Simulation summary

* Ca10N4SeS3 (space group P1): r2SCAN+D4 (remark: doubtful) direction-averaged hole mass m_h (harmonic mean) 1.730 m₀